First-principles data

Crystal & Symmetry & Case & Theory & Remark & Conduction band minimum below the vacuum level [eV] \\
\hline
trigonal tantalum titanium oxide (TaTi₂O₆) & No. 162 & (112̄0) surface plane, 9.9 Å film & HSE12s & doubtful: this k-mesh is coarse for a metal & 3.71 \\
tetragonal CdIn₂GeAs₄ & No. 121 & (100) surface plane, 9.0 Å film & DFT-HSE06 & - & 4.26 \\